## RuCoAs6 (C2/m)
r2SCAN results
partial DOS of Co 3d states at E_F per eV and Co atom: 0.43
partial DOS of Ru 4d states at E_F per eV and Ru atom: 1.09
partial DOS of As 4s states at E_F per eV and As atom: 0.007
partial DOS of As 4p states at E_F per eV and As atom: 0.29

## Pt2RhNi8 (C2/m)
r2SCAN results
ρλ along the worst axis: 9.03 ×10⁻¹⁶ Ω m²
current spin polarisation P: 29 %

## Ru2Ag3LiO6 (C2/m)
r2SCAN results
minimum Ru–O interatomic distance: 1.99 Å
minimum Li–O interatomic distance: 2.09 Å
minimum Ag–O interatomic distance: 2.10 Å

## Ga3Cr4Sc2C3 (C2/c)
r2SCAN results
minimum Cr–C interatomic distance: 1.97 Å
minimum Sc–C interatomic distance: 2.27 Å
d_NN(Ga–Ga): 2.62 Å

## NiMgP (P-62m)
r2SCAN results
hyperbolic spectral bandwidth Δ(ħω): 0.00 eV
⟨ε_2^inter⟩ (800–2500 nm): 14

## Nb3TiO2Cl7 (C2/c)
r2SCAN+U results
magnetization M: 0.1 μ_B/atom

## Zn6Pt5Pd (P2/m)
r2SCAN results
remark: metallic, and in good metals electrons carry most of the heat
Pugh's ductility index (B/G): 2.69
longitudinal acoustic velocity: 4.45 km s⁻¹
transverse sound velocity: 2.22 km s⁻¹
average sound velocity: 2.49 km s⁻¹
θ_D: 307 K
amorphous limit of the lattice thermal conductivity: 0.85 W m-1 K-1

## YLa5Te6 (C2/m)
r2SCAN+rVV10 results
E_form: -1.8 eV/atom

## NiSr2O3F (I4mm)
r2SCAN+U results
optical dielectric constant (real part, 633 nm): 2.8
optical dielectric constant (imaginary part, 633 nm): 0.95

## Sn2GaAg (P4/mmm), 119Sn nuclear gamma resonance (NGR) spectrum
r2SCAN results
Sn isomer shift δ (vs. CaSnO3 or SnO2): 2.72 mm/s
Mössbauer quadrupole splitting of tin: 0.10 mm/s
principal component of the electric field gradient at the tin site: -1.23 ×10²¹ V/m²
EFG asymmetry parameter η at the Sn site: 0.00

## TaRhBa2O6 (P6_3/mmc)
r2SCAN results
principal component of the electric field gradient at the rhodium site: 1.60 ×10²¹ V/m²
EFG asymmetry parameter η at the Rh site: 0.00
principal component of the electric field gradient at the tantalum site: 4.27 ×10²¹ V/m²
EFG asymmetry parameter η at the Ta site: 0.00
size of the Ta NMR quadrupolar coupling C_Q: 327 MHz
highest NQR transition frequency for Ta: 70.1 MHz

## NH5GaBP2O9 (P2_1/c)
r2SCAN results
average electron effective mass: 0.53 m0

## BiSn5Mg6 (Immm)
r2SCAN results
DOS at the Fermi level (SOC included): 0.41 per eV per atom

## InPt3Sb2 (Cmcm)
r2SCAN results
ρλ along the worst axis: 17.3 ×10⁻¹⁶ Ω m²

## Bi2SnBa7O2 (I4/mmm)
r2SCAN+rVV10 results
elastic constant C11: 74.9 GPa
elastic constant C12: 22.5 GPa
elastic constant C13: 21.7 GPa
elastic constant C33: 63.6 GPa
elastic constant C44: 20.7 GPa
elastic constant C66: 27.1 GPa

## NpMnO4 (Cmmm)
r2SCAN+U results
ρλ along the worst axis: 130 ×10⁻¹⁶ Ω m²
current spin polarisation P: 100 %